Computed values

## MgY3Sc3Se8 (magnesium yttrium scandium selenide) in R-3m
BEEF-vdW results
density of states within about 0.4 eV of the Fermi level: 0.331 states/eV per atom

## Co4CN in Fdd2
r2SCAN results
density of states within about 0.4 eV of the Fermi level: 0.904 states/eV per atom
energy of mixing from Co2N and Co2C in the Pnnm structure: -8.444 meV/atom

## ε-Ti2N in P42/mnm
r2SCAN results
density of states within about 0.4 eV of the Fermi level: 0.471 states/eV per atom

## NiAs-type IrSn in P63/mmc, Ca substituting for Sn, 4.17% Ca
r2SCAN results
density of states within about 0.4 eV of the Fermi level: 0.416 states/eV per atom

## Ti-Fe-Co compound Ti16FeCo15 in Fm-3m
PBEsol results
density of states within about 0.4 eV of the Fermi level: 1.073 states/eV per atom
spin polarisation near the Fermi level: 14.75 %
largest spin moment on one atom: 0.924 μB

## Cu3AsS4 in P-43m, Si substituting for S, 1 in 16
LDA results
remark: doubtful: the average over energy may be far from the value at the Fermi level itself, and can even change the other way
density of states within about 0.4 eV of the Fermi level: 0.379 states/eV per atom

## Ti-Nb-Sn compound TiNb2Sn in P4_2/mmc, neutral point defect V_Ti, supercell size: 32 atoms
PBEsol results
remark: doubtful: the average over energy may be far from the value at the Fermi level itself, and can even change the other way
density of states within about 0.4 eV of the Fermi level: 1.165 states/eV per atom

## In4AlGa3N2As6 in Cm
HSE06 results
density of states within about 0.4 eV of the Fermi level: 0.028 states/eV per atom

## La-Ni-Cu compound LaNi4Cu in F-43m
HSE06 results
density of states within about 0.4 eV of the Fermi level: 0.563 states/eV per atom

## Sr-Ga compound Sr3Ga8 in C2/m
PBEsol results
density of states within about 0.4 eV of the Fermi level: 0.389 states/eV per atom

## Ca-Mg-In-Ga compound CaMg5InGa in C2/c
rMS-RPBEl results
density of states within about 0.4 eV of the Fermi level: 0.349 states/eV per atom

## Sr-Mg-In compound Sr2Mg5In3 in P-4m2
MVS results
remark: doubtful
density of states within about 0.4 eV of the Fermi level: 0.453 states/eV per atom

## Au-Cu compound Au4Cu in I4/mmm
HSE12 results
remark: doubtful
density of states within about 0.4 eV of the Fermi level: 0.201 states/eV per atom

## La3Bi2Te (lanthanum bismuth telluride) in P-3m1, neutral point defect V_Te, supercell size: 24 atoms
LDA results
density of states within about 0.4 eV of the Fermi level: 0.571 states/eV per atom

## BaPdSiGe2 in I4mm
r2SCAN+rVV10+SOC results
density of states within about 0.4 eV of the Fermi level: 0.337 states/eV per atom

## MgMo2Si2 (magnesium molybdenum silicide) in P4/mbm, point defect Ti_Mo, sublattice concentration 1/12
r2SCAN+SOC results
density of states within about 0.4 eV of the Fermi level: 0.235 states/eV per atom

## Ti-Mn-Ga compound Ti3Mn8Ga in P3m1, point defect Sc_Ti (next to 1 Ga, 12 Mn and 3 Ti), sublattice concentration 1/9
vdW-DF2 results
density of states within about 0.4 eV of the Fermi level: 1.294 states/eV per atom

## Cu-Al compound Cu4Al in P2_13, point defect Pb_Al, sublattice concentration 1/8
BEEF-vdW results
density of states within about 0.4 eV of the Fermi level: 0.244 states/eV per atom

## Hf2NbSb (hafnium niobium antimonide) in P4/mmm, point defect Ta_Nb, x_Ta = 12.5%
r2SCAN+SOC results
density of states within about 0.4 eV of the Fermi level: 0.625 states/eV per atom

## Sr-Pt-Ga compound SrPt3Ga2 in P6/mmm
HSE06 results
density of states within about 0.4 eV of the Fermi level: 0.229 states/eV per atom

## Pd5InSe (palladium indium selenide) in P4/mmm
SG4 results
density of states within about 0.4 eV of the Fermi level: 0.425 states/eV per atom

## Nb-Pd-Al compound NbPd2Al in P4/mmm, point defect Hg_Al, sublattice concentration 1/8
r2SCAN results
remark: doubtful: the average over energy may be far from the value at the Fermi level itself, and can even change the other way
density of states within about 0.4 eV of the Fermi level: 0.585 states/eV per atom

## Mn3Co4Si (manganese cobalt silicide) in I4/mmm, point defect Ni_Mn (site 1 of 2), sublattice concentration 1/12
vdW-DF2 results
density of states within about 0.4 eV of the Fermi level: 0.705 states/eV per atom
spin polarisation near the Fermi level: 48.33 %
net spin moment of the cell: 49.1 μB
largest spin moment on one atom: 2.805 μB

## Ti-Rh compound Ti5Rh3 in P6_3/mcm, neutral point defect V_Ti (8-fold site), supercell size: 32 atoms
r2SCAN results
density of states within about 0.4 eV of the Fermi level: 1.058 states/eV per atom